crystal  space group  method  result
W3Rh5  Amm2  r²SCAN  stiffness coefficient c44 144 GPa; stiffness coefficient c55 146 GPa; stiffness coefficient c66 137 GPa
Cl1 Ge1 Te1  P-1  r2SCAN+rVV10 shifted to the HSE06 gap  long-wavelength refractive index 3.48; high-frequency dielectric constant 12.1; RI at 589 nm 2.75; long-wavelength birefringence 1.855; birefringence at a wavelength of 589 nm 0.568; direct absorption onset at α = 1 μm⁻¹ 1.03 eV